Simulation summary

r2SCAN on r2SCAN+rVV10 geometries gives an isolated slab with 4 metal-atom layers built from bulk non-polar Pbcn Hf<sub>0.5</sub>Zr<sub>0.5</sub>O<sub>2</sub> in the (111) orientation (pristine surface, alternating planes of hafnium and zirconium, indexed using lattice parameters 4.9, 5.7 and 5.2 Å) (remark: not checked against measurements) an energy of the parent bulk crystal relative to the bulk monoclinic (P21/c) phase of 107.4 meV per cation.

PBEsol on r2SCAN+rVV10 geometries gives a free-standing (110) film of 6 cation layers cut from tetragonal (P42/nmc) ZrO2 (indexed on a 3.6 × 3.6 × 5.2 Å cell, with 1 HF taken up on each face per 26 Å² cell) (remark: not checked against measurements) an energy of the parent bulk crystal relative to the bulk monoclinic (P21/c) phase of 78.7 meV per cation.

LDA on r2SCAN+rVV10 geometries predicts that a freestanding polar orthorhombic (Pmn2_1) HfO<sub>2</sub> (011) slab with 5 cation layers (indexed on a 3.4 × 5.1 × 3.8 Å cell, with 2 H2O taken up on each face per 43 Å² cell, faces named by its polarization as cut) (remark: not checked against measurements) has an energy of the parent bulk crystal relative to the bulk monoclinic (P21/c) phase of 101.0 meV per cation.